At the r2SCAN+rVV10 level, Ga2Al2Ge9SiO26 (space group P-1) shows a heat of formation of -2.17 eV per atom.